Simulation summary

Crystal	Space group	Case	Method	Remark	Result
Na2SICl3Br2	#42	-	PBEsol	-	formation energy per atom -0.81 eV/atom
hafnium niobium carbide (Hf3NbC4)	#221	on the lattice of Hf3ZrC4	HSE06	-	calculated bandgap 0.00 eV
Lu2HfN3	P-3m1	-	HSE12	-	density of electronic states g(E) within roughly 0.4 eV on either side of the Fermi level 0.137 states/eV per atom
Ga4AlP4As	#44	+1.6% biaxial strain in the (010) plane, other dimensions held	PBEsol	doubtful	static dielectric constant ε0 13.2
Ge2Si	I-4m2	+4.5% shear strain between [001] and [110]	B1WC	-	calculated direct gap Eg,dir 0.973 eV
GaAl4N5	R3m	at 2 GPa	PBEsol	-	minimum optical phonon frequency ω_min at the Γ point (imaginary modes negative) 108.2 1/cm; Tr(κL)/3 at 300 K 133.1 W/(m·K); phonon thermal conductivity κph in the plane normal to c at 300 K 169.5 W/(m·K); direction-averaged lattice contribution to the thermal conductivity at 300 K with every element isotopically pure 137.8 W/(m·K)
PdAg5 intermetallic	#65	-	LDA	-	density of electronic states g(E) within roughly 0.2 eV on either side of the Fermi level 0.272 states/eV per atom
barium strontium sulfide (BaSr2S3)	#71	-	HSE06	-	shear sound speed (polycrystalline) 2.818 km/s; Debye temperature derived from elastic moduli 301.6 K
AgAlC4P2N2	#35	-	PET-OMAD-S (machine-learned potential)	-	volume 27.3 A^3/atom
lanthanum tantalum nickel germanide (LaTaNi2Ge2)	#164	-	MACE-MPA-0 (machine-learned potential)	-	volume 17.9 A^3/atom
W4Cu	I4/mmm	-	LDA	doubtful: it includes the strain energy of another functional's geometry	formation energy per atom 0.27 eV/atom
InSiCN	P3m1	-	PET-OMAD-S (machine-learned potential)	-	formation energy per atom -0.10 eV/atom
Zr2AgAuZn2 intermetallic	#38	-	OFR2	-	density of electronic states g(E) within roughly 0.4 eV on either side of the Fermi level 0.595 states/eV per atom
K2NaLiZn2Se4	C222	-	WC	-	calculated direct gap Eg,dir 1.498 eV
Rb2PdOSe	#44	+3.6% shear strain between [010] and [001]	r2SCAN	without LO-TO splitting	highest phonon wavenumber at q = 0 (without LO–TO splitting) 417 1/cm
Mg4SeTe3	#160	-1.6% biaxial strain in the (0001) plane	PBEsol	-	volume 30.9 A^3/atom
In4NP2As	#8	-	MACE-MPA-0 (machine-learned potential)	-	volume 24.0 A^3/atom
AlNb2MoW2 intermetallic	#12	-	HSE06	-	longitudinal sound velocity vl (polycrystalline) 5.140 km/s; shear sound speed (polycrystalline) 2.229 km/s; Debye temperature derived from elastic moduli 296.3 K
SbNTe	#14	-	rVV10	without LO-TO splitting	highest phonon wavenumber at q = 0 (without LO–TO splitting) 2278 1/cm
titanium tantalum carbide (Ti7TaC4)	#160	-	MACE-MPA-0 (machine-learned potential)	-	shear modulus (VRH average) 59.63 GPa; Hill Young's modulus EH 158.2 GPa; elastic constant C11 267.9 GPa; elastic constant C12 116.2 GPa; elastic constant C13 81.92 GPa; elastic constant C33 271.1 GPa
zinc carbide (Zn2C3)	#12	-	r2SCAN	-	calculated bandgap 0.66 eV
Al2Cl2I3Br	#1	-	HSE06+D3(BJ)	-	calculated bandgap 3.66 eV
TaTiPd2Cu2Al2	P-4m2	-	r2SCAN	-	ρab (phonon-limited, 300 K) 33.71 uOhm cm; phonon-induced electrical resistivity in the c direction at 300 K 35.87 uOhm cm; dimensionless electron–phonon coupling λel-ph 0.349; electronic mean free path ℓ at 300 K 5.862 nm
Ti3Pt5 intermetallic	#123	-	BEEF-vdW	-	density of electronic states g(E) within roughly 0.2 eV on either side of the Fermi level 0.549 states/eV per atom